Calculated properties

| Crystal | Space group | Functional | Volume per atom [Å³/atom] |
|---|---|---|---|
| InAl4As3Sb2 | Imm2, #44 | PET-OMAD-S (machine-learned potential) | 26 |
| CuVO3 | Im-3 | PET-MAD-S 1.6 (machine-learned potential) | 9 |